Simulation summary

SiHCl2 on Co/Si-terminated CoSi(100) with preadsorbed Cp (1.9 nm⁻²), 1.56 nm² cell by optB88-vdW//rev-vdW-DF2 (remark: the same calculation in rev-vdW-DF2 missed its lab check on clean surfaces; the clean surface's cell may differ in width) -> ΔE_ads relative to the clean surface (positive = weaker adsorption) -0.16 eV
AlH(CH3)2 adsorbed on the Al-terminated (001) face of θ-CuAl2 after iodine preadsorption to 6.8 atoms per nm², 1.46 nm² cell by optB88-vdW//rev-vdW-DF2 (remark: the same calculation in rev-vdW-DF2 missed its lab check on clean surfaces; the surface itself rearranges; an adsorbed state may be short-lived; it binds differently on the clean surface) -> ΔE_ads relative to the clean surface (positive = weaker adsorption) 0.37 eV
HCOO adsorbate on Ir(111) precovered with ethylcyclopentadienyl at an areal density of 1.9 nm⁻², 1.61 nm² cell by RPBE//rev-vdW-DF2 (remark: the same calculation in rev-vdW-DF2 missed its lab check on clean surfaces; the clean surface's cell may differ in width) -> ΔE_ads relative to the clean surface (positive = weaker adsorption) 0.06 eV
RuCl2(CO)3 adsorbed on Si-precovered Ru(0001) with 12.6 Si atoms per nm², 1.59 nm² cell by rev-vdW-DF2 (remark: this method missed its lab check on clean surfaces; the surface itself rearranges; an adsorbed state may be short-lived; it may split as it lands; the layer has a lower arrangement that the search missed; the search may have missed a lower arrangement of the layer; the clean surface's cell may differ in width) -> ΔE_ads relative to the clean surface (positive = weaker adsorption) 1.67 eV